Relaxed structures from a DFT study of these cases:
- the reaction Sn(CF3COO)3* + CF3COOH(g) → Sn(CF3COO)4* + H* (on O) at a top Sn atom (originally bonded to 5 O) on bare rutile SnO2(110)
- the reaction Sn(CF3COO)4* + 4 H* (on O) → Sn vacancy holding 4 H + Sn(CF3COO)4(g) at a top Sn atom (originally bonded to 5 O) on bare rutile SnO2(110)
- the reaction Sn* + 4 CF3COOH(g) → Sn vacancy holding 4 H + Sn(CF3COO)4(g) at a top Sn atom (originally bonded to 5 O) on bare rutile SnO2(110)
- the etch reaction SnO2(s) + 4 CF3COOH(g) → Sn(CF3COO)4(g) + 2 H2O(g) of bulk SnO2 (P42/mnm)
- a top Sn atom (originally bonded to 5 O) carrying 3 CF3COO (the surface has 3 H on its O atoms) on bare rutile SnO2(110)
- a top Sn atom (originally bonded to 5 O) carrying 4 CF3COO (the surface has 4 H on its O atoms) on bare rutile SnO2(110)

They can include metastable forms and reference structures, such as a clean host or a free molecule. Learned potentials proposed many of the starting structures, and made any amorphous part.

A slab (C8F12H4O104Sn48), relaxed in r2SCAN+rVV10 with the first 72 atoms held:
176
Lattice="11.7086 0 0 4.0184 10.9974 0 0 0 32.5" pbc="T T F"
O 7.163 0.916 6
O 9.784 2.749 6
O 12.405 4.582 6
O 3.318 6.415 6
O 5.939 8.248 6
O 8.56 10.081 6
Sn 5.852 0 7.164
Sn 8.473 1.833 7.164
Sn 11.095 3.666 7.164
Sn 13.716 5.498 7.164
Sn 4.628 7.331 7.164
Sn 7.25 9.164 7.164
O 9.682 0.104 7.285
O 4.644 1.728 7.286
O 12.303 1.937 7.285
O 7.265 3.561 7.286
O 3.216 3.77 7.285
O 9.886 5.394 7.286
O 5.837 5.603 7.285
O 12.507 7.226 7.286
O 8.458 7.436 7.285
O 3.42 9.059 7.286
O 11.079 9.269 7.285
O 6.041 10.892 7.286
Sn 11.706 0 7.57
Sn 2.619 1.833 7.57
Sn 5.24 3.666 7.57
Sn 7.861 5.498 7.57
Sn 10.482 7.331 7.57
Sn 13.104 9.164 7.57
O 7.163 0.916 8.616
O 9.784 2.749 8.616
O 12.405 4.582 8.616
O 3.318 6.415 8.616
O 5.939 8.248 8.616
O 8.56 10.08 8.616
O 11.706 0 9.556
O 2.619 1.833 9.556
O 5.24 3.666 9.556
O 7.861 5.499 9.556
O 10.482 7.332 9.556
O 13.103 9.165 9.556
Sn 7.163 0.916 10.634
Sn 9.784 2.749 10.634
Sn 12.405 4.582 10.634
Sn 3.317 6.415 10.634
Sn 5.939 8.248 10.634
Sn 8.56 10.081 10.634
O 9.226 0.756 10.745
O 5.099 1.077 10.744
O 11.847 2.589 10.745
O 7.72 2.91 10.744
O 2.76 4.421 10.745
O 10.341 4.743 10.744
O 5.381 6.254 10.745
O 12.962 6.576 10.744
O 8.002 8.087 10.745
O 3.875 8.409 10.744
O 10.623 9.92 10.745
O 6.496 10.242 10.744
Sn 1.308 0.916 10.898
Sn 3.929 2.749 10.898
Sn 6.551 4.582 10.898
Sn 9.172 6.415 10.898
Sn 11.793 8.248 10.898
Sn 14.414 10.081 10.898
O 11.706 0 12.166
O 2.619 1.833 12.166
O 5.24 3.666 12.166
O 7.861 5.498 12.166
O 10.482 7.331 12.166
O 13.104 9.164 12.166
O 7.17 0.943 12.726
O 9.778 2.782 12.741
O 3.289 6.435 12.742
O 5.908 8.253 12.727
O 8.537 10.112 12.716
O 12.406 4.584 12.762
Sn 5.851 0.016 13.979
Sn 8.487 1.852 14.038
Sn 4.607 7.324 14.04
Sn 7.235 9.168 13.978
O 9.654 0.17 14.094
Sn 11.08 3.677 14.062
Sn 13.713 5.521 14.07
O 5.791 5.656 14.089
O 8.413 7.506 14.093
O 11.023 9.334 14.093
Sn 11.694 0.014 14.237
O 4.683 1.691 14.165
Sn 2.615 1.839 14.212
O 12.272 1.992 14.16
O 7.293 3.516 14.18
Sn 5.23 3.688 14.236
O 3.172 3.818 14.155
O 9.911 5.366 14.188
Sn 7.847 5.515 14.218
O 12.522 7.196 14.175
Sn 10.463 7.356 14.243
O 3.451 9.018 14.188
Sn 13.089 9.186 14.208
O 6.063 10.842 14.165
O 7.161 0.885 15.328
O 5.968 8.242 15.334
O 8.551 10.084 15.321
O 9.828 2.685 15.386
O 12.433 4.542 15.379
O 3.38 6.343 15.388
O 2.654 1.782 16.236
H 12.121 5.02 16.181
O 7.729 5.624 16.212
O 13.009 9.351 16.193
O 11.68 0.042 16.294
O 5.203 3.729 16.281
O 10.352 7.496 16.279
O 12.968 6.629 17.181
Sn 7.199 0.913 17.316
O 10.326 4.754 17.302
Sn 5.925 8.204 17.322
Sn 8.567 10.064 17.304
O 7.699 2.87 17.422
O 3.921 8.424 17.447
Sn 9.837 2.859 17.453
Sn 3.189 6.391 17.462
O 9.218 0.827 17.613
Sn 1.31 0.932 17.577
O 5.115 1.029 17.575
Sn 3.924 2.767 17.569
O 5.305 6.289 17.627
Sn 9.169 6.333 17.584
Sn 11.856 8.218 17.56
Sn 14.355 10.055 17.614
O 6.517 10.208 17.616
Sn 6.579 4.618 17.653
O 7.964 8.14 17.655
O 10.585 9.967 17.651
O 11.865 2.6 17.877
O 2.717 4.406 17.896
O 2.554 1.956 18.845
O 5.316 3.544 18.85
O 13.105 9.12 18.828
O 7.887 5.485 18.854
O 10.494 7.318 18.887
O 4.062 10.894 18.909
Sn 13.026 3.653 19.359
H 10.929 6.741 19.539
H 11.405 0.451 19.63
O 9.482 2.839 19.551
O 3.227 6.746 19.566
H 5.1 3.529 19.87
O 12.887 5.865 19.854
O 11.068 4.338 20.116
C 13.834 6.624 20.157
C 9.995 3.719 20.281
O 12.26 2.155 20.652
O 2.598 4.058 20.942
O 4.711 3.322 21.234
C 13.619 7.484 21.426
C 1.195 1.392 21.49
F 7.947 3.699 21.502
F 12.359 7.922 21.478
F 14.447 8.518 21.472
F 10.758 0.315 21.648
C 3.583 3.605 21.621
C 9.213 4.091 21.567
O 2.379 1.285 21.689
F 9.255 5.408 21.767
C 0.201 0.541 22.329
F 13.839 6.711 22.498
F 9.802 3.481 22.603
F 4.745 10.359 22.641
C 3.355 3.601 23.156
F 11.595 1.185 23.454
F 2.059 3.549 23.47
F 3.856 4.749 23.648
F 3.983 2.589 23.738

A slab (C8F12H4O104Sn48), relaxed in r2SCAN+rVV10 with the first 72 atoms held:
176
Lattice="11.7086 0 0 4.0184 10.9974 0 0 0 32.5" pbc="T T F"
O 7.163 0.916 6
O 9.784 2.749 6
O 12.405 4.582 6
O 3.318 6.415 6
O 5.939 8.248 6
O 8.56 10.081 6
Sn 5.852 0 7.164
Sn 8.473 1.833 7.164
Sn 11.095 3.666 7.164
Sn 13.716 5.498 7.164
Sn 4.628 7.331 7.164
Sn 7.25 9.164 7.164
O 9.682 0.104 7.285
O 4.644 1.728 7.286
O 12.303 1.937 7.285
O 7.265 3.561 7.286
O 3.216 3.77 7.285
O 9.886 5.394 7.286
O 5.837 5.603 7.285
O 12.507 7.226 7.286
O 8.458 7.436 7.285
O 3.42 9.059 7.286
O 11.079 9.269 7.285
O 6.041 10.892 7.286
Sn 11.706 0 7.57
Sn 2.619 1.833 7.57
Sn 5.24 3.666 7.57
Sn 7.861 5.498 7.57
Sn 10.482 7.331 7.57
Sn 13.104 9.164 7.57
O 7.163 0.916 8.616
O 9.784 2.749 8.616
O 12.405 4.582 8.616
O 3.318 6.415 8.616
O 5.939 8.248 8.616
O 8.56 10.08 8.616
O 11.706 0 9.556
O 2.619 1.833 9.556
O 5.24 3.666 9.556
O 7.861 5.499 9.556
O 10.482 7.332 9.556
O 13.103 9.165 9.556
Sn 7.163 0.916 10.634
Sn 9.784 2.749 10.634
Sn 12.405 4.582 10.634
Sn 3.317 6.415 10.634
Sn 5.939 8.248 10.634
Sn 8.56 10.081 10.634
O 9.226 0.756 10.745
O 5.099 1.077 10.744
O 11.847 2.589 10.745
O 7.72 2.91 10.744
O 2.76 4.421 10.745
O 10.341 4.743 10.744
O 5.381 6.254 10.745
O 12.962 6.576 10.744
O 8.002 8.087 10.745
O 3.875 8.409 10.744
O 10.623 9.92 10.745
O 6.496 10.242 10.744
Sn 1.308 0.916 10.898
Sn 3.929 2.749 10.898
Sn 6.551 4.582 10.898
Sn 9.172 6.415 10.898
Sn 11.793 8.248 10.898
Sn 14.414 10.081 10.898
O 11.706 0 12.166
O 2.619 1.833 12.166
O 5.24 3.666 12.166
O 7.861 5.498 12.166
O 10.482 7.331 12.166
O 13.104 9.164 12.166
O 7.168 0.948 12.726
O 9.775 2.784 12.741
O 3.288 6.435 12.743
O 5.907 8.252 12.726
O 8.538 10.114 12.714
O 12.401 4.586 12.76
Sn 5.853 0.016 13.975
Sn 8.486 1.854 14.038
Sn 4.603 7.326 14.044
Sn 7.234 9.17 13.974
O 9.648 0.169 14.089
Sn 11.078 3.678 14.065
Sn 13.709 5.517 14.062
O 5.784 5.654 14.091
O 8.416 7.509 14.09
O 11.027 9.335 14.09
Sn 11.691 0.02 14.237
O 4.681 1.69 14.171
Sn 2.614 1.839 14.222
O 12.275 1.999 14.151
O 7.29 3.517 14.184
Sn 5.227 3.685 14.237
O 3.169 3.816 14.154
O 9.911 5.369 14.185
Sn 7.844 5.518 14.208
O 12.523 7.194 14.187
Sn 10.465 7.359 14.242
O 3.452 9.02 14.182
Sn 13.092 9.186 14.212
O 6.064 10.845 14.173
O 7.161 0.885 15.329
O 5.976 8.235 15.325
O 8.559 10.086 15.313
O 9.831 2.679 15.385
O 12.434 4.544 15.382
O 3.363 6.336 15.39
H 12.105 5.008 16.186
O 7.724 5.636 16.195
O 13.021 9.333 16.202
O 11.66 0.08 16.279
O 2.647 1.8 16.26
O 5.19 3.721 16.288
O 10.367 7.506 16.28
Sn 7.209 0.916 17.317
O 10.311 4.759 17.259
O 12.948 6.585 17.29
Sn 5.92 8.214 17.313
Sn 8.575 10.064 17.294
O 7.701 2.874 17.419
O 3.911 8.411 17.356
Sn 9.853 2.859 17.453
Sn 3.189 6.396 17.459
O 9.225 0.84 17.625
Sn 1.295 0.928 17.593
O 5.12 1.038 17.596
Sn 3.921 2.758 17.596
Sn 6.587 4.623 17.623
O 5.309 6.288 17.627
Sn 9.17 6.345 17.562
O 7.966 8.139 17.644
Sn 11.868 8.22 17.576
Sn 14.371 10.06 17.629
O 6.539 10.214 17.58
O 10.588 9.973 17.65
O 11.886 2.633 17.882
O 2.761 4.409 18
O 7.89 5.496 18.828
O 13.096 9.15 18.838
O 4.114 10.829 18.829
O 2.54 1.942 18.894
O 5.36 3.531 18.884
O 10.485 7.326 18.889
Sn 13.02 3.625 19.421
O 3.269 6.91 19.507
O 9.483 2.97 19.554
H 10.872 6.746 19.565
H 4.967 4.033 19.662
H 4.246 10.842 19.876
O 11.087 4.481 20.044
O 13.152 5.745 20.145
C 9.98 3.909 20.21
C 14.027 6.628 20.268
O 12.041 2.14 20.627
O 4.33 4.676 20.906
O 0.517 0.006 21.24
O 2.417 3.525 21.228
F 7.871 4.073 21.322
C 9.142 4.438 21.407
C 0.489 1.218 21.481
F 9.221 5.769 21.473
C 3.513 4.07 21.59
C 13.909 7.477 21.56
F 14.736 8.509 21.556
F 12.657 7.917 21.707
F 9.653 3.928 22.534
F 2.495 6.69 22.61
C 12.281 1.595 22.981
C 3.843 3.874 23.096
F 12.048 2.886 23.191
F 4.344 2.636 23.256
F 1.788 1.292 23.453
F 4.763 4.75 23.49
F 11.376 0.887 23.667
F 2.771 4.004 23.871
